Simulation summary

We ran DFT (PBEsol) on ruthenium dioxide (RuO2) (P4_2/mnm, No. 136) (+2% (001) biaxial strain) and found that its strain normal to the (001) plane is -1.557 %.
We ran DFT (PBEsol) on Ni3Co3Fe2 (P-4m2, No. 115) (+2.25% (001) biaxial strain) and found that its strain normal to the (001) plane is -2.775 %.
We ran DFT (PBEsol) on HfZrO4 (P-4m2) (-2% biaxial strain in the (001) plane) and found that its strain normal to the (001) plane is 0.961 %.
When defect chalcopyrite cadmium gallium selenide (-3% (001) biaxial strain) is calculated with DFT (r2SCAN), the strain normal to the (001) plane is 3.410 %.
We ran DFT (PBE) on ZnMgF4 (P-42_1m, No. 113) (+1% (001) biaxial strain) and found that its strain normal to the (001) plane is -0.755 %.
We ran DFT (PBE) on tungsten trioxide (WO3) (P-42_1m, No. 113) (+0.75% (001) biaxial strain) and found that its strain normal to the (001) plane is -0.951 %.
When InNaO (P4/mmm) (-1.5% biaxial strain in the (001) plane) is calculated with DFT (PBE), the strain normal to the (001) plane is 0.277 %.
We ran DFT (r2SCAN) on FePdCo2 (I4/mmm) (-1.2% biaxial strain in the (001) plane) and found that its strain normal to the (001) plane is 1.439 %.
We ran DFT (PBEsol) on AgInSe2 (P4/nmm) (+1.5% biaxial strain in the (001) plane) and found that its strain normal to the (001) plane is -2.014 %.
We ran DFT (PBE) on In5PAs4 (I-4m2, No. 119) (+3% (001) biaxial strain) and found that its strain normal to the (001) plane is -3.259 %.
When rutile SnO2 (P42/mnm) (-1.6% biaxial strain in the (001) plane) is calculated with DFT (r2SCAN), the strain normal to the (001) plane is 1.186 %.
We ran DFT (PBEsol) on niobium phosphide (NbP) (I4_1md, No. 109) (+0.5% (001) biaxial strain) and found that its strain normal to the (001) plane is -0.412 %.
When FeMnSr2O6 (P4/mmm, No. 123) (+1.5% (001) biaxial strain) is calculated with DFT (PBEsol), the strain normal to the (001) plane is -1.006 %.
We ran DFT (r2SCAN) on RhLaGe3 (I4mm, No. 107) (-1% (001) biaxial strain) and found that its strain normal to the (001) plane is 0.861 %.
We ran DFT (r2SCAN) on NiMo (P4/mmm, No. 123) (+0.8% (001) biaxial strain) and found that its strain normal to the (001) plane is -0.934 %.
When Cd2Hf3Ca3C2 (P-4m2, No. 115) (+3% (001) biaxial strain) is calculated with DFT (r2SCAN), the strain normal to the (001) plane is -2.173 %.
We ran DFT (r2SCAN) on Nb4NaO5F (P4/mmm, No. 123) (+2% (001) biaxial strain) and found that its strain normal to the (001) plane is -1.052 %.
We ran DFT (PBE) on anatase HfO2 (I41/amd) (-1% biaxial strain in the (001) plane) and found that its strain normal to the (001) plane is 1.277 %.
We ran DFT (PBE) on SrCaMoWO8 (I-4) (+1% biaxial strain in the (001) plane) and found that its strain normal to the (001) plane is -0.827 %.
We ran DFT (PBEsol) on TiCoCu2 (P4mm) (+0.5% biaxial strain in the (001) plane) and found that its strain normal to the (001) plane is -0.415 %.
We ran PBE+D3(BJ) on CdSn3Cu2O6 (P4mm) (-1.5% biaxial strain in the (001) plane) and found that its strain normal to the (001) plane is 2.033 %.
We ran DFT (PBEsol) on GeSi5N8 (I-4, No. 82) (+0.8% (001) biaxial strain) and found that its strain normal to the (001) plane is -0.891 %.
When AuCu3Sn4 (C2/m) (-2.25% biaxial strain in the (001) plane) is calculated with DFT (PBEsol) (remark: doubtful), the strain normal to the (001) plane is 2.035 %.
We ran DFT (PBE) on MnFe4 (I4/mmm) (+2% biaxial strain in the (001) plane) (remark: doubtful) and found that its strain normal to the (001) plane is -1.444 %.